Compound	Space group	Functional	Calculated band gap [eV]
Li2WO3(TeO3)	P31c	HSE	4.47